Calculated properties

* trigonal La2GaSiBr2 in P3m1: r2SCAN+rVV10 calculated bandgap 0.00 eV
* cubic copper(I) tetracyanoborate in P-43m: HSE06 calculated bandgap 4.83 eV